According to rev-vdW-DF2, the reaction MoO2Br* → MoO2* + Br* on Mo/N-terminated β-Mo2N(001) (remark: this method puts whole depositions too far uphill) has a reaction energy relative to isolated adsorbed species, without coadsorbate interactions of -0.59 eV.